First-principles data

Cu3Ge (space group Imm2) by DFT-r2SCAN → colour CIELAB (L*) 87, colour CIELAB (a*) -2, colour CIELAB (b*) 5, colour CIELAB (C*) 5
cubic YScIrAg (space group F-43m) by DFT-r2SCAN → colour CIELAB (L*) 72, colour CIELAB (a*) 1, colour CIELAB (b*) 8, colour CIELAB (C*) 8
rhombohedral YScPd4Zn2 (space group R-3m) by DFT-r2SCAN → colour CIELAB (L*) 74, colour CIELAB (a*) 0.00, colour CIELAB (b*) 12, colour CIELAB (C*) 12
orthorhombic CaAg2Au (space group Cmcm) by DFT-r2SCAN → colour CIELAB (L*) 86, colour CIELAB (a*) -1, colour CIELAB (b*) 0.00, colour CIELAB (C*) 1
orthorhombic ScRuCuAl (space group Pmmm) by DFT-r2SCAN → colour CIELAB (L*) 75, colour CIELAB (a*) 2, colour CIELAB (b*) 6, colour CIELAB (C*) 7
HfVCo (space group Imma) by DFT-r2SCAN → colour CIELAB (L*) 82, colour CIELAB (a*) 1, colour CIELAB (b*) 2, colour CIELAB (C*) 2
orthorhombic ordered YAs0.75P0.25 (space group Cmmm) by DFT-r2SCAN → colour CIELAB (L*) 66, colour CIELAB (a*) 1, colour CIELAB (b*) 1, colour CIELAB (C*) 2
tetragonal Ca2InSn2 (space group P4/mbm) by DFT-r2SCAN → colour CIELAB (L*) 77, colour CIELAB (a*) -1, colour CIELAB (b*) 0.00, colour CIELAB (C*) 1
monoclinic Mg4Ag2Ga3 (space group C2/m) by DFT-r2SCAN → colour CIELAB (L*) 91, colour CIELAB (a*) -1, colour CIELAB (b*) -1, colour CIELAB (C*) 1
Ca2Sn2Bi (space group P4/mbm) by r²SCAN+rVV10 → colour CIELAB (L*) 80, colour CIELAB (a*) -1, colour CIELAB (b*) 5, colour CIELAB (C*) 5
monoclinic Sr3Pd4In2 (space group C2/m) by DFT-r2SCAN → colour CIELAB (L*) 79, colour CIELAB (a*) 1, colour CIELAB (b*) 10, colour CIELAB (C*) 10
tetragonal Y2Pt9Cu (space group P4/mmm) by DFT-r2SCAN → colour CIELAB (L*) 81, colour CIELAB (a*) -5, colour CIELAB (b*) -2, colour CIELAB (C*) 6
orthorhombic Fe3Ni (space group Immm) by DFT-r2SCAN → colour CIELAB (L*) 78, colour CIELAB (a*) 3, colour CIELAB (b*) 2, colour CIELAB (C*) 3
cubic WAl6Ge (space group Pm-3) by DFT-r2SCAN → colour CIELAB (L*) 80, colour CIELAB (a*) 2, colour CIELAB (b*) -3, colour CIELAB (C*) 3
orthorhombic Cs2Au3Tl (space group Pmma) by DFT-r2SCAN → colour CIELAB (L*) 74, colour CIELAB (a*) 0.00, colour CIELAB (b*) 1, colour CIELAB (C*) 1
tetragonal Y2Rh5InAl2 (space group P4/mbm) by DFT-r2SCAN → colour CIELAB (L*) 79, colour CIELAB (a*) 0.00, colour CIELAB (b*) 12, colour CIELAB (C*) 12